Computed values

With ωB97X-D3(BJ), we obtain for the gas-phase ligand exchange Ir(acac)(CO)2 + Si2H6 → IrH(CO)2 + CH3C(O)CHC(CH3)OSiH2SiH3 (acac: acetylacetonate) a Ir-H distance (new bond in the first product) of 1.54 Å, a Ir-H Mayer bond order (new bond in the first product) of 0.97, a Hirshfeld charge on the Ir in the first product of -0.01 e, a Si-O distance (new bond in the second product) of 1.70 Å, a Si-O Mayer bond order (new bond in the second product) of 1.09 and a Hirshfeld charge on the Si at the reaction site in the second product of 0.28 e.
Calculations on the gas-phase silylation IrH(CO)4 + SiH4 → Ir(SiH3)(CO)4 + H2 with ωB97X-D3(BJ) yield a Ir-H distance (reacting bond in the first reactant) of 1.62 Å, a Ir-H Mayer bond order (reacting bond in the first reactant) of 0.76, a Hirshfeld charge on the Ir in the first reactant of -0.02 e, a H-Si distance (reacting bond in the second reactant) of 1.48 Å and a H-Si Mayer bond order (reacting bond in the second reactant) of 0.96.
With ωB97X-D3(BJ), we obtain for gaseous IrHF3 (name: trifluorohydridoiridium) a Ir-H distance of 1.518 Å, a shortest Ir-F distance (center to ligand) of 1.862 Å, a longest Ir-F distance (center to ligand) of 1.877 Å, a smallest F-Ir-F angle of 89 degrees, a largest F-Ir-F angle of 135 degrees and a smallest F-Ir-H angle of 90 degrees.
With ωB97X-D3(BJ), we obtain for the gas-phase abstraction IrH(CO)4 + H → Ir(CO)4 + H2 a Ir-H distance (reacting bond in the first reactant) of 1.62 Å, a Ir-H Mayer bond order (reacting bond in the first reactant) of 0.76 and a Hirshfeld charge on the Ir in the first reactant of -0.02 e.
Calculations on gaseous IrH(PF3)4 (name: hydridotetrakis(trifluorophosphine)iridium) with ωB97X-D3(BJ) yield a Ir-H distance of 1.632 Å, a shortest Ir-P distance (center to ligand) of 2.206 Å, a longest Ir-P distance (center to ligand) of 2.223 Å, a smallest H-Ir-P angle of 83 degrees, a largest H-Ir-P angle of 180 degrees and a smallest P-Ir-P angle of 97 degrees.
Calculations on gaseous IrH2F⁺ (doublet, cation of: fluorodihydridoiridium) with ωB97X-D3(BJ) yield a Ir-H distance (center to ligand) of 1.531 Å, a Ir-F distance of 1.794 Å, a F-Ir-H angle of 95 degrees and a H-Ir-H angle of 73 degrees.